Calculated properties

Q: What does HSE06, as a correction to r2SCAN give for the (100) surface of LaLuO3 (space group Pnma)?
A: The IP_HSE06 is 6.45 eV and the HSE06 electron affinity is 0.08 eV.

Task: estimate the r2SCAN meta-GGA result for Zr3FeN (space group Cmcm).
Answer: net spin moment 0.00 μB/atom

Q: What does r2SCAN meta-GGA give for Zr3TiO8 (space group I-42m)?
A: The enthalpy of formation is -3.62 eV/atom.

Task: estimate the r2SCAN meta-GGA result for the (110) surface of Cu2Sb-type MnAlGe (space group P4/nmm).
Answer: surface energy σ 1.27 J/m²

Q: What does r2SCAN meta-GGA give for the (1 1 0) surface of Ba2SrUO6 (space group Fm-3m) (remark: perhaps lowered by a distortion)?
A: The surface energy σ is 0.85 J/m².

Q: What does r2SCAN+U give for Fe2O2(TeO3) (space group P-1)?
A: The calculated band-gap energy is 2.14 eV.

Q: What does HSE06 hybrid DFT give for Lu6PtCl10 (space group P-1)?
A: The calculated min. direct gap is 1.59 eV and the calculated Eg^SOC is 1.39 eV.

Q: What does HSE06 hybrid DFT give for Cu2ThTi2O7 (space group P42212)?
A: The V/N is 12.5 Å³ per atom.

Q: What does r2SCAN+rVV10 give for In7AsP6 (space group R3)?
A: The D_calc is 4.89 g/cm³, the E_hull (compound itself excluded from the hull) is 1 meV atom⁻¹ and the E_coh per atom is 3.41 eV/atom.

Task: estimate the the study of a defect (r2SCAN, against HSE06's band edges, with one trapped carrier's self-interaction removed) result for the Br_{F} defect in Cd3SiO4F2 (space group Pnma).
Answer: defect formation energy for a midgap Fermi level, minimized over the allowed atomic chemical potentials 0.83 eV

Q: What does HSE06 hybrid DFT give for PbBi5O7(NO3)4F (space group P1)?
A: The calculated band-gap energy is 2.49 eV.

Q: What does r2SCAN+rVV10 give for the (1 1 0) surface of MnTaN2 (space group Cmcm) (remark: perhaps lowered by a distortion)?
A: The surface energy σ is 2.58 J/m².

Task: estimate the r2SCAN meta-GGA result for Li4CdIn2GeTe2S6 (space group P2).
Answer: bulk modulus 39 GPa

Q: What does r2SCAN meta-GGA give for the (1 1 3) surface of Ti2GaGe3 (space group Pmma)?
A: The vacuum work function is 4.39 eV.

Q: What does HSE06 hybrid DFT give for K5LiIn2NHS5 (space group Cc)?
A: The calculated min. direct gap is 3.14 eV and the calculated Eg^SOC is 3.14 eV.

Q: What does r2SCAN meta-GGA give for Al9O12(AsO4) (space group P21)?
A: The D_calc is 3.66 g/cm³ and the E_coh per atom is 6.12 eV/atom.